[LDA] Ti2Zr2BiSb [Cmcm, no. 63] (remark: doubtful: it includes the strain energy of another functional's geometry): mixing enthalpy with respect to I4/mmm TiZrBi and I4/mmm TiZrSb = 3.602 meV/atom